Relaxed structures from a DFT study of an O vacancy near the interface of amorphous ZrO2 on amorphous SiO2

They can include metastable forms and reference structures, such as a clean host or a free molecule. Learned potentials proposed many of the starting structures, and made any amorphous part.

A periodic cell (O149Si35Zr40, charge +1, net moment 1 μB), relaxed in r2SCAN:
224
Lattice="11 0 0 0 11 0 0 0 24.5741" pbc="T T T"
O 7.085 3.736 0.097
Zr 8.051 7.392 0.106
Si 8.066 2.438 0.238
Zr 3.266 10.739 0.348
O 0.896 8.659 0.498
Zr 4.375 7.537 0.896
O 7.118 1.315 1.002
O 9.368 2.899 1.145
Zr 10.763 10.266 1.136
O 6.255 8.051 1.216
Zr 10.628 4.756 1.287
O 1.514 0.313 1.37
O 9.117 8.78 1.351
O 8.599 5.914 1.533
Zr 7.32 10.149 1.515
O 1.353 3.97 1.843
O 3.99 0.912 1.912
O 9.18 0.228 2.011
O 3.384 9.313 1.982
Zr 2.198 2.165 2.087
O 0.184 6.377 2.524
O 3.423 6.728 2.48
O 4.119 3.409 2.652
Zr 5.669 2.002 2.776
O 0.241 9.252 2.973
O 5.877 10.798 2.982
O 7.406 3.062 3.08
O 0.324 1.904 3.178
Zr 9.263 1.965 3.194
Zr 7.868 5.08 3.26
Zr 1.701 7.808 3.253
O 7.612 9.072 3.256
O 9.803 4.199 3.367
Zr 9.467 8.27 3.41
Zr 3.752 10.558 3.613
Zr 3.991 5.155 3.742
O 5.967 5.577 3.786
O 2.579 1.191 4.018
O 8.18 0.589 4.39
O 8.638 6.606 4.367
Zr 0.11 5.377 4.477
O 2.124 6.016 4.54
O 2.744 8.884 4.597
O 5.297 1.726 4.677
O 0.043 7.465 4.776
Zr 6.774 9.979 4.885
Zr 1.012 1.923 5.165
O 9.896 2.281 5.322
O 4.771 10.183 5.291
O 3.794 3.905 5.391
O 9.061 9.15 5.367
O 1.16 3.919 5.488
O 6.149 8.079 5.528
O 7.621 4.471 5.614
O 0.22 0.095 5.742
O 4.367 6.298 5.683
Zr 6.439 6.132 5.986
Zr 9.131 0.361 6.183
O 10.142 5.466 6.28
Zr 4.12 8.415 6.254
Zr 4.385 2.207 6.423
Zr 9.75 7.52 6.445
Zr 2.682 5.202 6.637
Zr 9.086 3.645 6.723
O 2.353 1.635 6.763
O 7.238 10.673 6.771
O 7.976 6.857 7.226
O 8.327 1.867 7.301
O 0.458 8.114 7.354
O 2.804 9.749 7.448
Zr 0.865 10.139 7.351
O 4.832 0.569 7.647
O 3.131 7.031 7.582
O 5.849 2.901 7.678
O 9.788 10.281 7.871
O 0.026 3.109 8.022
O 3.354 3.716 8.005
O 5.083 8.743 8.018
O 1.231 5.507 8.109
O 5.799 5.763 8.143
Zr 6.717 0.987 8.342
Zr 1.807 2.275 8.701
O 8.766 4.234 8.66
O 0.87 0.476 8.847
Zr 1.641 7.399 8.957
Zr 7.78 6.071 9.127
Zr 3.996 10.366 9.11
Zr 5.048 3.992 9.361
Zr 10.799 4.652 9.369
O 9.787 6.542 9.364
Zr 4.85 7.368 9.472
O 3.342 1.322 9.665
O 6.036 10.461 9.746
O 8.394 1.121 9.777
O 3.152 8.519 9.79
O 0.408 8.949 9.827
Zr 10.053 10.773 9.883
O 6.883 7.619 9.953
O 3.718 5.792 10.053
O 5.939 2.226 10.167
O 6.792 4.663 10.318
O 1.332 3.521 10.427
O 1.021 6.222 10.634
Zr 7.943 2.936 10.691
O 9.009 9.251 10.831
O 9.805 3.758 11.041
Zr 10.394 7.662 11.102
O 3.951 3.652 11.181
Zr 6.999 9.372 11.185
O 10.792 0.92 11.277
O 5.057 8.311 11.46
O 3.837 10.581 11.452
Zr 4.156 1.673 11.604
Zr 2.558 5.069 11.662
O 8.908 6.609 12.049
Zr 0.173 2.623 12.107
O 7.351 10.922 12.32
Si 4.14 9.295 12.386
O 2.316 1.888 12.534
O 7.894 2.454 12.58
O 0.389 7.763 12.778
O 5.459 1.609 13.064
Si 7.026 1.224 13.21
O 1.004 4.349 13.192
O 3.456 5.916 13.216
O 7.245 8.2 13.164
O 2.907 8.684 13.225
Si 8.362 7.027 13.492
O 5.214 9.748 13.554
Si 1.807 1.416 14.035
O 0.27 1.88 13.976
O 1.952 10.845 14.194
O 7.676 5.841 14.34
Si 0.056 7.566 14.34
Si 6.15 8.679 14.324
O 9.634 4.168 14.462
O 9.447 7.759 14.457
Si 4.31 6.053 14.583
O 5.338 7.326 14.592
Si 2.289 9.342 14.589
O 7.447 0.943 14.738
Si 0.23 4.557 14.654
O 5.053 4.621 14.791
O 0.431 6.128 14.936
O 2.766 2.149 15.086
O 0.942 8.65 15.131
Si 8.376 4.755 15.331
O 7.03 9.406 15.465
O 3.384 9.295 15.776
O 7.209 3.775 15.909
Si 7.644 10.875 15.913
O 0.672 3.833 16.024
O 3.496 6.308 15.979
Si 5.597 3.898 16.146
O 4.94 2.443 16.429
O 9.188 10.914 16.413
Si 3.396 1.99 16.567
O 9.059 5.464 16.61
O 3.14 0.505 17.112
O 0.319 1.383 17.058
O 6.788 0.311 17.203
Si 0.897 2.903 17.322
Si 3.38 9.932 17.265
O 5.089 4.8 17.413
Si 4.277 6.217 17.411
Si 10.013 0.596 17.639
O 2.502 2.908 17.559
O 5.459 7.311 17.597
O 4.789 9.791 17.975
Si 8.958 5.649 18.203
O 2.37 9.099 18.21
Si 6.203 10.384 18.37
O 9.184 1.716 18.499
O 3.214 6.542 18.588
O 7.729 6.56 18.591
O 0.177 3.418 18.681
O 10.298 6.374 18.721
O 7.111 9.072 18.664
O 10.345 10.436 18.72
Si 6.529 7.561 18.787
O 8.71 4.241 18.948
Si 9.716 3.038 19.288
Si 2.624 7.902 19.284
O 6.064 0.268 19.693
O 1.236 7.553 19.963
Si 10.708 7.118 20.085
Si 9.907 10.064 20.237
O 5.923 7.258 20.259
O 9.832 8.458 20.369
O 3.617 8.427 20.472
O 8.488 10.704 20.677
Si 7.098 0.496 20.892
O 9.757 2.848 20.914
O 7.312 2.079 21.031
O 0.037 10.684 21.227
O 10.521 6.092 21.339
Si 4.752 7.622 21.307
Si 8.447 2.846 21.877
O 4.031 6.301 21.904
O 6.364 0.008 22.236
O 7.906 4.327 22.231
O 1.275 1.694 22.442
O 5.43 8.54 22.485
Si 0.58 0.229 22.63
O 2.701 4.077 22.825
O 5.289 4.205 22.833
O 1.13 7.441 22.781
Si 10.739 6.543 22.881
Si 3.958 5.118 23.021
O 1.835 10.196 23.102
Si 6.122 9.799 23.238
O 8.62 2.079 23.316
Si 6.757 4.636 23.339
O 9.514 7.454 23.373
Si 1.922 2.796 23.48
O 6.803 6.185 23.718
Si 1.7 8.61 23.691
O 10.561 0.056 23.855
O 10.883 5.355 23.982
O 7.501 9.421 24.024
O 3.269 8.577 24.09
O 2.886 1.927 24.497
O 3.983 5.853 24.468
O 5.226 10.364 24.488

A periodic cell (O149Si35Zr40, charge -2), relaxed in r2SCAN:
224
Lattice="11 0 0 0 11 0 0 0 24.5741" pbc="T T T"
O 7.269 3.916 0.111
Zr 3.392 10.855 0.089
Si 8.083 2.499 0.229
Zr 8.09 7.455 0.175
O 0.936 8.699 0.77
O 7.021 1.421 0.88
Zr 4.368 7.599 0.927
O 1.655 0.373 1.138
O 9.417 2.846 1.121
O 6.254 8.069 1.207
O 9.077 8.954 1.312
Zr 0.029 4.324 1.386
Zr 7.255 10.192 1.428
Zr 10.794 10.533 1.432
O 4.04 0.979 1.715
O 8.954 0.295 2.007
Zr 2.208 2.225 1.992
O 8.539 6.459 1.963
O 3.389 9.225 1.997
O 0.61 6.101 2.363
O 3.428 6.693 2.484
O 4.118 3.457 2.562
Zr 5.622 2.038 2.68
O 0.117 1.453 2.917
O 5.845 10.856 2.929
O 7.349 3.119 2.961
O 0.076 9.254 3.048
Zr 1.601 7.814 3.075
Zr 9.174 1.982 3.184
O 7.511 9.126 3.227
O 1.319 3.695 3.26
O 9.763 4.222 3.309
Zr 7.869 5.104 3.318
Zr 9.26 8.167 3.261
Zr 3.743 10.51 3.485
Zr 3.96 5.151 3.743
O 5.936 5.548 3.76
O 2.605 1.097 3.934
O 8.104 0.652 4.406
Zr 0.337 5.181 4.397
O 10.87 7.257 4.487
O 2.674 8.849 4.547
O 5.34 1.761 4.636
O 8.297 6.701 4.584
O 2.197 6.047 4.699
Zr 1.095 2.064 4.875
Zr 6.724 10.048 4.854
O 9.934 2.344 5.225
O 4.714 10.19 5.226
O 9.072 9.163 5.307
O 3.782 3.859 5.375
O 6.114 8.149 5.511
O 0.245 0.215 5.574
O 7.603 4.411 5.58
O 4.452 6.267 5.708
O 1.2 3.902 5.838
Zr 6.516 6.205 5.882
Zr 9.177 0.378 6.095
O 10.134 5.402 6.152
Zr 4.086 8.383 6.159
Zr 4.408 2.167 6.347
Zr 9.725 7.454 6.251
Zr 2.704 5.171 6.648
O 2.356 1.593 6.651
Zr 9.107 3.66 6.654
O 7.269 10.657 6.759
Zr 0.918 10.167 7.089
O 8.02 6.845 7.244
O 0.442 8.13 7.201
O 8.377 1.849 7.252
O 2.816 9.692 7.394
O 4.842 0.538 7.616
O 3.147 7.023 7.579
O 5.875 2.853 7.662
O 9.888 10.325 7.765
O 3.381 3.664 8.018
O 5.077 8.723 7.971
O 0.024 3.028 8.146
O 1.208 5.527 8.124
O 5.816 5.73 8.177
Zr 6.754 0.954 8.281
Zr 1.834 2.216 8.564
O 8.802 4.215 8.625
O 0.997 0.354 8.725
Zr 1.61 7.44 8.861
Zr 3.973 10.343 9.046
Zr 7.787 6.013 9.101
Zr 5.087 3.959 9.324
Zr 10.833 4.624 9.382
Zr 4.858 7.356 9.406
O 9.772 6.478 9.466
O 8.414 1.046 9.735
O 3.35 1.294 9.651
O 6.035 10.423 9.716
O 3.147 8.497 9.768
O 0.39 8.907 9.815
Zr 10.151 10.702 9.765
O 3.772 5.752 10.039
O 6.89 7.567 9.958
O 5.966 2.172 10.163
O 6.851 4.584 10.316
O 1.396 3.532 10.437
O 1.07 6.255 10.629
Zr 7.989 2.857 10.655
O 9.036 9.229 10.781
O 9.837 3.695 11.046
O 10.882 0.9 11.135
Zr 10.412 7.628 11.11
Zr 7.025 9.348 11.107
O 4.004 3.623 11.168
Zr 4.223 1.645 11.544
O 5.081 8.3 11.457
O 3.846 10.562 11.458
Zr 2.594 5.052 11.574
Zr 0.254 2.573 12.033
O 8.977 6.59 12.173
O 7.338 10.845 12.337
Si 4.167 9.28 12.376
O 2.382 1.862 12.522
O 7.927 2.37 12.556
O 0.405 7.82 12.797
O 5.484 1.572 13.072
Si 7.044 1.166 13.202
O 0.969 4.315 13.176
O 3.468 5.874 13.188
O 7.26 8.186 13.189
O 2.942 8.654 13.236
Si 8.403 7.065 13.577
O 5.202 9.731 13.587
O 0.303 1.808 13.914
Si 1.851 1.394 14.004
O 2.023 10.829 14.223
Si 0.082 7.584 14.347
Si 6.148 8.656 14.323
O 9.598 4.151 14.503
O 7.724 5.921 14.498
O 9.485 7.839 14.521
Si 0.205 4.538 14.616
Si 4.301 6.031 14.55
O 5.331 7.301 14.597
Si 2.346 9.318 14.599
O 7.487 0.89 14.742
O 5.068 4.613 14.804
O 0.398 6.114 14.906
O 2.765 2.16 15.081
O 1.008 8.62 15.164
Si 8.408 4.776 15.426
O 7.018 9.364 15.493
O 3.424 9.274 15.809
O 3.444 6.281 15.927
Si 7.633 10.833 15.935
O 0.668 3.8 15.979
O 7.207 3.827 16.006
Si 5.583 3.921 16.18
O 4.911 2.468 16.475
O 9.156 10.854 16.518
Si 3.365 1.995 16.569
O 9.185 5.401 16.703
O 3.088 0.501 17.088
O 0.268 1.372 17.097
O 6.737 0.286 17.195
Si 0.847 2.902 17.301
Si 3.348 9.933 17.285
O 5.038 4.838 17.422
Si 4.173 6.223 17.383
O 2.451 2.896 17.564
O 5.285 7.379 17.62
Si 9.977 0.587 17.721
O 4.718 9.862 18.069
O 2.326 9.08 18.205
Si 8.909 5.684 18.268
O 7.587 6.547 18.361
Si 6.163 10.406 18.406
O 9.126 1.75 18.499
O 3.063 6.493 18.528
O 0.1 3.474 18.625
O 7.024 9.06 18.698
Si 6.43 7.548 18.758
O 10.126 6.488 18.933
O 10.343 10.493 18.863
O 8.641 4.283 19.023
Si 9.666 3.071 19.288
Si 2.572 7.87 19.275
O 6.057 0.339 19.691
O 1.208 7.566 20.014
O 5.915 7.151 20.238
Si 10.688 7.163 20.289
O 3.636 8.343 20.406
Si 9.905 10.161 20.407
O 9.902 8.551 20.619
O 8.415 10.708 20.695
Si 7.053 0.536 20.93
O 9.753 2.856 20.897
O 7.296 2.115 21.051
Si 4.739 7.541 21.294
O 10.906 10.932 21.407
O 10.618 6.079 21.492
Si 8.451 2.888 21.875
O 4.024 6.229 21.895
O 7.949 4.387 22.184
O 6.308 10.998 22.239
O 5.411 8.524 22.405
Si 0.444 0.297 22.901
O 1.079 1.788 22.939
O 2.815 3.971 22.941
O 5.386 4.244 22.884
Si 3.997 5.079 23.078
Si 10.893 6.339 23.091
O 1.196 7.346 23.051
Si 6.16 9.727 23.195
O 1.632 10.133 23.176
O 8.616 2.122 23.298
Si 6.846 4.743 23.333
O 3.515 1.364 23.449
O 9.649 7.18 23.631
O 6.869 6.294 23.66
Si 2.364 2.566 23.756
Si 1.642 8.624 23.905
O 7.573 9.343 23.881
O 0.09 5.068 24.069
O 3.262 8.637 24.085
O 10.39 10.982 24.066
O 4.03 5.896 24.473
O 5.376 10.22 24.542

A periodic cell (O149Si35Zr40), relaxed in r2SCAN:
224
Lattice="11 0 0 0 11 0 0 0 24.5741" pbc="T T T"
Zr 8.009 7.47 0.105
Si 8.139 2.486 0.234
O 7.214 3.838 0.152
Zr 3.296 10.805 0.327
O 0.918 8.708 0.577
O 7.149 1.361 0.937
Zr 4.347 7.63 0.941
O 9.475 2.89 1.105
O 6.219 8.169 1.193
Zr 0.051 4.487 1.305
O 9.102 8.903 1.252
Zr 10.79 10.335 1.257
O 1.563 0.35 1.377
Zr 7.337 10.204 1.461
O 8.494 6.383 1.844
O 4.04 0.907 1.942
O 9.16 0.289 2.031
O 3.413 9.347 1.968
Zr 2.324 2.22 2.078
O 0.353 6.28 2.371
O 3.413 6.783 2.523
O 4.221 3.372 2.565
O 1.645 4.123 2.644
Zr 5.734 1.98 2.775
O 7.455 3.058 3.027
O 0.117 9.186 2.995
O 5.927 10.799 2.96
O 0.339 1.917 3.115
Zr 9.292 1.989 3.191
O 9.825 4.244 3.239
Zr 1.634 7.799 3.242
Zr 9.344 8.044 3.199
O 7.644 9.081 3.2
Zr 7.838 5.085 3.274
Zr 3.773 10.552 3.607
Zr 3.897 5.099 3.665
O 5.904 5.5 3.698
O 2.6 1.182 4.005
O 8.178 0.609 4.391
Zr 0.284 5.206 4.365
O 8.36 6.631 4.51
O 2.157 6.074 4.635
O 10.922 7.281 4.585
O 2.708 8.907 4.581
O 5.321 1.705 4.672
Zr 6.819 9.953 4.853
Zr 1.05 1.896 5.132
O 9.934 2.296 5.287
O 4.801 10.15 5.261
O 3.841 3.89 5.354
O 9.04 9.104 5.352
O 7.581 4.381 5.545
O 6.155 8.078 5.504
O 1.26 3.861 5.565
O 0.237 0.081 5.703
O 4.408 6.287 5.664
Zr 6.472 6.129 5.878
Zr 9.151 0.337 6.148
O 10.151 5.34 6.115
Zr 4.127 8.384 6.208
Zr 9.708 7.424 6.284
Zr 4.413 2.192 6.41
Zr 2.733 5.176 6.626
O 2.387 1.593 6.737
Zr 9.061 3.637 6.671
O 7.257 10.639 6.755
O 8.001 6.753 7.206
O 0.426 8.047 7.241
O 8.355 1.827 7.274
Zr 0.85 10.065 7.29
O 2.794 9.691 7.43
O 4.844 0.536 7.625
O 3.165 6.998 7.58
O 5.885 2.86 7.676
O 9.809 10.292 7.851
O 0.053 3.046 8.037
O 3.386 3.671 7.99
O 5.087 8.72 7.984
O 1.23 5.48 8.073
O 5.802 5.721 8.157
Zr 6.741 0.94 8.309
O 8.792 4.191 8.628
Zr 1.826 2.213 8.664
O 0.926 0.397 8.811
Zr 1.634 7.373 8.891
Zr 7.787 6.014 9.104
Zr 3.989 10.328 9.077
Zr 5.075 3.962 9.346
Zr 10.825 4.603 9.347
O 9.789 6.472 9.395
Zr 4.861 7.335 9.428
O 3.368 1.284 9.656
O 6.043 10.418 9.724
O 8.412 1.067 9.758
O 3.155 8.477 9.77
O 0.404 8.897 9.755
Zr 10.088 10.733 9.847
O 6.898 7.579 9.93
O 3.755 5.746 10.041
O 5.961 2.18 10.168
O 6.831 4.606 10.315
O 1.371 3.494 10.413
O 1.057 6.205 10.602
Zr 7.973 2.88 10.672
O 9.038 9.214 10.809
O 9.835 3.704 11.023
Zr 10.412 7.619 11.075
Zr 7.019 9.332 11.141
O 10.842 0.887 11.233
O 3.985 3.616 11.172
O 5.079 8.282 11.446
O 3.853 10.549 11.447
Zr 4.209 1.637 11.576
Zr 2.585 5.038 11.617
Zr 0.219 2.584 12.075
O 8.954 6.577 12.083
O 7.36 10.867 12.307
Si 4.167 9.265 12.374
O 2.362 1.871 12.522
O 7.929 2.396 12.565
O 0.415 7.774 12.751
O 5.492 1.569 13.066
Si 7.057 1.173 13.196
O 1 4.325 13.171
O 3.478 5.882 13.186
O 7.26 8.169 13.153
O 2.941 8.654 13.23
Si 8.398 7.027 13.508
O 5.228 9.718 13.558
Si 1.851 1.405 14.019
O 0.306 1.838 13.95
O 2.031 10.839 14.204
Si 0.086 7.572 14.311
Si 6.168 8.644 14.312
O 7.713 5.866 14.396
O 9.634 4.153 14.477
O 9.481 7.79 14.453
Si 0.234 4.548 14.625
Si 4.314 6.027 14.557
O 5.348 7.296 14.592
Si 2.337 9.327 14.59
O 7.501 0.888 14.723
O 5.066 4.602 14.791
O 0.434 6.122 14.897
O 2.781 2.167 15.081
O 0.98 8.641 15.117
Si 8.405 4.761 15.368
O 7.056 9.355 15.461
O 3.415 9.272 15.798
O 3.465 6.283 15.935
Si 7.657 10.828 15.911
O 0.691 3.829 15.995
O 7.219 3.801 15.955
Si 5.6 3.908 16.162
O 4.931 2.458 16.467
O 9.18 10.876 16.483
Si 3.384 1.994 16.569
O 9.135 5.446 16.639
O 3.1 0.5 17.083
O 0.288 1.396 17.076
O 6.752 0.271 17.163
Si 0.876 2.918 17.31
Si 3.359 9.931 17.276
O 5.076 4.835 17.406
Si 4.207 6.217 17.386
O 2.479 2.901 17.567
O 5.315 7.377 17.623
Si 9.997 0.607 17.686
O 4.733 9.854 18.057
Si 8.906 5.691 18.215
O 2.345 9.076 18.201
O 7.595 6.545 18.424
Si 6.18 10.402 18.379
O 9.154 1.75 18.507
O 3.11 6.49 18.544
O 0.132 3.472 18.643
O 7.042 9.065 18.707
O 10.153 6.49 18.832
Si 6.439 7.557 18.777
O 10.359 10.492 18.808
O 8.661 4.285 18.966
Si 9.683 3.086 19.277
Si 2.588 7.865 19.266
O 6.095 0.354 19.652
O 1.21 7.547 19.971
Si 10.68 7.171 20.19
O 5.902 7.183 20.262
Si 9.93 10.164 20.343
O 3.608 8.351 20.443
O 9.898 8.557 20.541
O 8.471 10.752 20.71
Si 7.083 0.551 20.892
O 9.732 2.919 20.902
O 7.289 2.132 21.038
Si 4.732 7.57 21.317
O 0.004 10.898 21.319
O 10.554 6.104 21.416
Si 8.424 2.917 21.867
O 4.028 6.263 21.963
O 6.301 0.031 22.191
O 7.841 4.38 22.225
O 5.404 8.552 22.443
Si 0.485 0.344 22.792
O 1.069 1.863 22.82
O 1.129 7.497 22.845
O 2.634 4.116 23.032
O 5.256 4.199 22.991
Si 10.808 6.507 22.974
Si 3.92 5.125 23.139
Si 6.098 9.813 23.196
O 1.768 10.29 23.168
O 8.639 2.145 23.29
Si 6.745 4.676 23.394
O 9.538 7.329 23.479
Si 1.677 8.688 23.748
O 6.763 6.227 23.754
O 10.439 0.006 23.95
Si 1.876 2.89 23.855
O 7.496 9.432 23.935
O 0.026 5.308 24.057
O 3.264 8.656 24.075
O 3.053 1.911 24.504
O 3.948 5.919 24.548
O 5.253 10.402 24.464

A periodic cell (O149Si35Zr40, charge -2), relaxed in r2SCAN:
224
Lattice="11 0 0 0 11 0 0 0 24.5741" pbc="T T T"
O 7.267 3.905 0.115
Zr 3.373 10.893 0.148
Si 8.111 2.504 0.237
Zr 8.077 7.453 0.155
O 0.933 8.72 0.701
O 7.073 1.408 0.902
Zr 4.359 7.626 0.942
O 9.436 2.867 1.128
O 1.604 0.423 1.167
O 6.248 8.084 1.206
O 9.099 8.941 1.277
Zr 10.802 10.472 1.313
Zr 0.059 4.37 1.366
Zr 7.293 10.197 1.434
O 4.029 0.982 1.772
O 8.504 6.44 1.93
O 9.056 0.306 2.009
Zr 2.214 2.328 2.039
O 3.348 9.255 2.029
O 0.438 6.319 2.405
O 4.2 3.452 2.539
O 3.396 6.719 2.486
Zr 5.66 2.026 2.695
O 5.871 10.832 2.928
O 0.211 1.746 3.043
O 7.391 3.103 2.986
O 1.588 4.129 2.96
O 0.081 9.301 3.024
Zr 1.619 7.901 3.08
Zr 9.212 1.999 3.194
Zr 9.315 8.124 3.227
O 7.577 9.117 3.201
O 9.807 4.244 3.31
Zr 7.852 5.102 3.306
Zr 3.75 10.553 3.524
Zr 3.873 5.122 3.697
O 5.907 5.512 3.742
O 2.6 1.134 3.982
Zr 0.331 5.289 4.347
O 8.119 0.64 4.397
O 5.316 1.745 4.635
O 8.317 6.686 4.554
O 10.882 7.348 4.574
O 2.667 8.911 4.582
O 2.18 6.123 4.745
Zr 6.76 10.008 4.839
Zr 1.056 1.975 4.99
O 4.746 10.181 5.235
O 9.908 2.312 5.273
O 9.015 9.162 5.336
O 3.778 3.871 5.374
O 6.111 8.122 5.487
O 0.218 0.155 5.619
O 7.603 4.404 5.566
O 1.189 3.888 5.664
O 4.431 6.269 5.705
Zr 6.483 6.176 5.851
Zr 9.14 0.373 6.122
O 10.143 5.412 6.143
Zr 4.081 8.384 6.157
Zr 9.696 7.467 6.273
Zr 4.386 2.168 6.351
Zr 9.111 3.672 6.645
Zr 2.693 5.184 6.627
O 2.346 1.576 6.704
O 7.242 10.664 6.756
O 7.983 6.806 7.227
O 0.419 8.113 7.248
Zr 0.885 10.134 7.159
O 8.349 1.861 7.27
O 2.796 9.683 7.418
O 4.825 0.539 7.62
O 3.154 7.011 7.594
O 5.848 2.857 7.656
O 9.847 10.311 7.803
O 3.354 3.662 8.016
O 5.071 8.723 7.968
O 0.041 3.05 8.097
O 1.203 5.519 8.106
O 5.787 5.717 8.183
Zr 6.735 0.959 8.283
Zr 1.825 2.213 8.613
O 8.8 4.207 8.627
O 0.956 0.365 8.763
Zr 1.612 7.423 8.875
Zr 7.77 6.004 9.09
Zr 3.974 10.334 9.052
Zr 5.065 3.958 9.319
Zr 10.823 4.623 9.368
Zr 4.849 7.346 9.399
O 9.759 6.477 9.454
O 8.402 1.045 9.746
O 3.347 1.283 9.663
O 6.031 10.417 9.716
O 3.145 8.491 9.778
O 0.387 8.904 9.824
Zr 10.121 10.703 9.796
O 6.883 7.564 9.947
O 3.751 5.754 10.048
O 5.953 2.172 10.16
O 6.835 4.581 10.311
O 1.378 3.518 10.435
Zr 7.98 2.862 10.649
O 1.052 6.234 10.621
O 9.024 9.215 10.798
O 9.829 3.699 11.039
Zr 10.401 7.617 11.106
Zr 7.011 9.338 11.11
O 10.854 0.898 11.173
O 3.987 3.618 11.169
O 5.078 8.291 11.461
O 3.846 10.558 11.462
Zr 4.217 1.642 11.551
Zr 2.584 5.047 11.584
Zr 0.233 2.577 12.046
O 8.969 6.579 12.171
O 7.331 10.844 12.331
Si 4.164 9.274 12.378
O 2.37 1.862 12.522
O 7.926 2.372 12.551
O 0.406 7.801 12.79
O 5.482 1.576 13.072
Si 7.042 1.167 13.195
O 0.969 4.319 13.179
O 3.465 5.873 13.192
O 7.258 8.183 13.189
O 2.938 8.654 13.238
Si 8.4 7.06 13.575
O 5.201 9.727 13.587
O 0.3 1.817 13.93
Si 1.846 1.397 14.008
O 2.021 10.832 14.226
Si 0.083 7.581 14.342
Si 6.148 8.655 14.324
O 9.602 4.152 14.504
O 7.722 5.918 14.498
O 9.484 7.836 14.514
Si 0.208 4.542 14.622
Si 4.302 6.03 14.553
O 5.33 7.301 14.6
Si 2.343 9.321 14.6
O 7.484 0.893 14.735
O 5.07 4.613 14.804
O 0.401 6.116 14.914
O 2.769 2.162 15.08
O 1.003 8.623 15.157
Si 8.409 4.775 15.426
O 7.02 9.367 15.49
O 3.424 9.274 15.808
O 3.448 6.28 15.932
Si 7.635 10.837 15.927
O 0.674 3.805 15.985
O 7.211 3.823 16.004
Si 5.588 3.92 16.179
O 4.917 2.468 16.474
O 9.162 10.867 16.498
Si 3.37 1.996 16.567
O 9.182 5.404 16.703
O 3.095 0.501 17.086
O 0.276 1.375 17.094
O 6.746 0.29 17.192
Si 0.856 2.904 17.304
Si 3.358 9.934 17.285
O 5.047 4.839 17.422
Si 4.182 6.223 17.385
O 2.459 2.897 17.563
O 5.293 7.382 17.619
Si 9.98 0.591 17.707
O 4.729 9.866 18.068
O 2.338 9.082 18.205
Si 8.91 5.685 18.268
O 7.582 6.537 18.373
Si 6.177 10.407 18.403
O 9.137 1.75 18.5
O 3.078 6.495 18.535
O 0.111 3.473 18.629
O 7.039 9.06 18.688
Si 6.436 7.552 18.76
O 10.332 10.479 18.835
O 10.124 6.5 18.924
O 8.652 4.283 19.023
Si 9.676 3.071 19.291
Si 2.582 7.872 19.276
O 6.08 0.333 19.693
O 1.213 7.563 20
O 5.919 7.173 20.244
Si 10.693 7.17 20.28
O 3.635 8.351 20.415
Si 9.923 10.169 20.389
O 9.92 8.563 20.62
O 8.439 10.716 20.713
Si 7.069 0.535 20.937
O 9.761 2.86 20.9
O 7.307 2.115 21.054
Si 4.744 7.557 21.303
O 10.961 10.959 21.341
O 10.618 6.085 21.48
Si 8.46 2.889 21.879
O 4.035 6.242 21.905
O 6.312 0.01 22.243
O 7.946 4.384 22.188
O 5.409 8.542 22.416
Si 0.471 0.323 22.845
O 1.083 1.82 22.933
O 5.376 4.242 22.899
O 2.806 4.002 22.961
O 1.2 7.391 22.989
Si 3.999 5.098 23.092
Si 10.912 6.363 23.073
O 1.668 10.174 23.143
Si 6.144 9.751 23.213
O 8.633 2.128 23.303
Si 6.841 4.732 23.338
O 3.5 1.413 23.524
O 6.863 6.287 23.65
O 9.651 7.169 23.628
Si 2.335 2.611 23.791
Si 1.665 8.656 23.848
O 7.561 9.359 23.893
O 10.384 10.964 23.967
O 0.164 5.105 24.052
O 3.272 8.664 24.092
O 4.038 5.925 24.483
O 5.364 10.251 24.556
